With HSE06-D3(BJ)//r2SCAN+rVV10, we obtain for the reaction Hf-O-H* + LaCp3 → Hf-O-La(C5H5)2* + CpH (next cycle's ligand exchange; following O-H* + HfCl4 → O-HfCl3* + HCl and then O-HfCl3* + H2O → O-HfCl2(OH)* + HCl and then O-HfCl2(OH)* + H2O → O-HfCl(OH)2* + HCl and then O-HfCl(OH)2* + H2O → O-Hf(OH)3* + HCl; the grafted Hf is bonded to one O and one OH of the surface) on alpha-cristobalite SiO2 (101) surface, single silanol coverage 4.9 /nm² (1.63 nm² cell) (remark: not checked against measurements) an adsorption energy before reaction, E(adsorbed) − E(separated) of -1.53 eV, an E_rxn (separated products vs. separated reactants) of -0.37 eV, a reaction energy ΔE, separated reactants → separated products, at the most favorable site found of -0.75 eV, a reaction energy ΔE, separated reactants → adsorbed products (before desorption) of -1.33 eV and a product desorption energy of 0.96 eV.
With rev-vdW-DF2//r2SCAN+rVV10, we obtain for the etch step (*Si)GeCl3 + H(g) → *Si• + GeHCl3(g) (H• breaking the last Ge-Si back bond, from the Ge side) on Si(111) with one H on each top Si atom (1.15 nm² cell) (remark: not checked against measurements) an E_ads of the reactant prior to reaction (more negative = stronger binding) of -0.04 eV and a reaction energy at infinite separation of both reactants and products of -0.56 eV.